| Crystal | Symmetry | Functional | Result |
|---|---|---|---|
| ZrCrGe | Pnma | GGA-PBE | volume 16.7 A^3/atom |
| tetragonal LaPuSn | I4/mmm | GGA-PBE | E_form -0.51 eV per atom |
| KBiO2 | C2/c | DD-r²SCANH with spin-orbit coupling | DD-r²SCANH direct–fundamental gap difference Eg,dir − Eg 0.00 eV |
| CsFe2S3 | Cmcm | r²SCAN | volumetric mass density 3.60 g/cm^3; E_compound − E_competing phases -46 meV per atom; cohesive energy Ec 4.11 eV per atom |